We ran GW (G₀W₀@r2SCAN) on CsRbLi2Te2 (P4mm) and found that its computed bandgap is 3.76 eV. When Ta₂NbMo₂Rh (#139) is calculated with PET-MAD-S 1.6 (machine-learned potential), the transverse elastic wave velocity in the polycrystal is 2.517 km s⁻¹ and the Debye temperature ΘD from the average sound velocity is 329.8 K. We ran SevenNet-0 (machine-learned potential) on RuPtO4 (Cmmm) (+1.2% biaxial strain in the (001) plane) (remark: without LO-TO splitting) and found that its highest optical phonon frequency at Γ is 621 cm-1. We ran DFT-PBEsol on SrGeS2 (R-3m) and found that its modulus of rigidity (Hill average) is 36.65 GPa, its E_VRH is 91.72 GPa, its elastic stiffness coefficient c11 is 104.3 GPa, its elastic stiffness coefficient c12 is 29.66 GPa and its elastic stiffness coefficient c13 is 46.75 GPa.